According to MACE-MPA-0 (machine-learned potential), neutral antisite Ge on the Si sublattice (GeSi) in SiGe (space group R3̄m) (supercell size: 64 atoms, chemical potential limit: Ge-rich) has a formation enthalpy of 0.06 eV.
According to MACE-MPA-0 (machine-learned potential), a neutral Ba vacancy in BaTiO3 (space group Pm) (30-atom cell, from the pure elements) has a formation enthalpy of 8.23 eV.
At the optB88-vdW level, a neutral interstitial H atom (Hᵢ) in WTiMo₂S₈ (space group P6̄m2) (36-atom simulation cell, with respect to the elemental phases) (remark: doubtful: it includes the strain energy of another functional's geometry) shows a formation enthalpy of 1.37 eV.
At the r2SCAN level, a neutral missing O atom (VO) (site 3 of 6) in Zn₃InAlO₆ (space group R3m) (33-atom simulation cell, with respect to the elemental phases) shows a formation enthalpy of 4.81 eV.
At the PBEsol level, a neutral missing Al atom (VAl) in GaAlP₂ (space group P4̄m2) (32-atom simulation cell, with respect to the elemental phases) shows a formation enthalpy of 4.97 eV.
At the PBE level, a neutral Te vacancy (site 3 of 5) in a sheet of Bi2Sb2SeTe5 (20-atom cell, from the pure elements) (remark: doubtful: it includes the strain energy of another functional's geometry) shows a formation enthalpy of 1.60 eV.
At the PBE level, a neutral interstitial H atom (Hᵢ) in SiC (space group Amm2) ((001) biaxial strain ε = +3% (indexed on the ordered structure), 32-atom cell, Si-rich limit) (remark: doubtful: it includes the strain energy of another functional's geometry) shows a formation enthalpy of 1.20 eV.
At the r²SCAN+D3(BJ)-ATM level, a neutral missing N atom (VN) (site 3 of 8) in Sn₂Si₃GeN₈ (space group Pm) (28-atom simulation cell, with respect to the elemental phases) shows a formation enthalpy of 3.90 eV.
According to PET-OMat-S+D3(BJ) (machine-learned potential), a neutral Se vacancy (site 2 of 3) in In3GaSe3S (space group P3m1) (32-atom cell, from the pure elements) has a formation enthalpy of 3.06 eV.
At the r²SCAN+D3(BJ)-ATM level, the neutral Se self-interstitial (Seᵢ) in 1T-TiSe₂ (space group P3̄m1) (supercell size: 27 atoms, chemical potential limit: Ti-rich) shows a formation enthalpy of 4.59 eV.
According to PET-OMAD-S (machine-learned potential), a neutral missing N atom (VN) in HfZrCN (space group R3m) (28-atom simulation cell, with respect to the elemental phases) has a formation enthalpy of 3.67 eV.
According to PBE, a neutral interstitial N atom (Nᵢ) in HfTa₄C₅ (space group C2/m) (30-atom simulation cell, with respect to the elemental phases) (remark: doubtful: it includes the strain energy of another functional's geometry) has a formation enthalpy of 4.01 eV.
At the SevenNet-l3i5 (machine-learned potential) level, a neutral missing Si atom (VSi) (site 2 of 4) in Sn₄Si₄C₅Ge₃ (space group Pm) (32-atom simulation cell, with respect to the elemental phases) shows a formation enthalpy of 0.90 eV.
According to r2SCAN, a neutral interstitial Li atom (Liᵢ) in Sn₂Si₄C₅Ge (space group Pm) (24-atom simulation cell, with respect to the elemental phases) has a formation enthalpy of -0.21 eV.
According to PBEsol, a neutral missing Si atom (VSi) (next to 2 Ge and 2 Si) in Ge₂Si (space group C2/m) (supercell size: 36 atoms, chemical potential limit: Si-rich) has a formation enthalpy of 2.45 eV.
At the LDA level, neutral antisite Si on the Co sublattice (SiCo) (next to 6 Co, 1 Ge and 6 Si) in Co₄GeSi₃ (space group R3) (32-atom simulation cell, with respect to the elemental phases) (remark: doubtful: it includes the strain energy of another functional's geometry) shows a formation enthalpy of 3.05 eV.